Computed values

We ran HSE06 hybrid DFT on the O vacancy neighboring a Hf dopant on an Al site in alpha-aluminum oxide (charge -2, spin 1/2, about C1 symmetry, nucleus: Al with 5 O at 1.85 to 2.13 Å, 2.59 Å from the atom with the most spin) (remark: the isotropic part lacks core polarization) and found that its aluminum-27 A-tensor principal value closest to zero is 51.8 MHz, its ²⁷Al principal hyperfine constant Aii (middle in magnitude) is 56.7 MHz and its aluminum-27 A-tensor principal value with the largest magnitude is 74.2 MHz.